Simulation summary

glassy InGaZnO4, Zn atom (bonded to 5 O at 1.97 to 2.29 Å), pristine structure from quench run 4; r2SCAN meta-GGA (remark: such values missed their lab check; a learned potential made the glass); C_Q (e²qQ/h) of ⁶⁷Zn: -23.8 MHz; electric-field-gradient (EFG) asymmetry η: 0.51